Calculated properties

Within PBEsol, Cs₂NaLiTeSe [I2₁2₁2₁, no. 24] is found to have a static k value of 10.9.
Cs2Mg2Au2Se3S [Cm] was studied in r²SCAN, where its static k value equals 8.9.
Within PBEsol, Al₃GaO₄ [C2, no. 5] is found to have a static k value of 10.8.
AgPN₂ [I4̄2d, no. 122] (at p = 8 GPa) was studied in PBEsol, where its static k value equals 11.0.
Within r²SCAN, TlGaCl₅F [P1, no. 1] is found to have a static k value of 18.5.
RbAg3Te2 [P-3m1] (-0.8% biaxial strain in the (0001) plane) was studied in r2SCAN+D4, where its static k value equals 7.1.
pyrochlore-type indium disilicate was studied in r2SCAN+D3(BJ)-ATM, where its static k value equals 17.7.
Ra₂ZnF₆ [P3̄m1, no. 164] (constrained to the Ba₂ZnF₆ lattice) was studied in r²SCAN, where its static k value equals 9.8.